Computed values

| Crystal | Symmetry | System | Functional | Average DOS within approximately ±0.2 eV of the Fermi level [states/eV per atom] |
|---|---|---|---|---|
| AgInSn(11-20) slab | P3m1, trigonal | slab thickness = 3.5 Å | r2SCAN | 0.737 |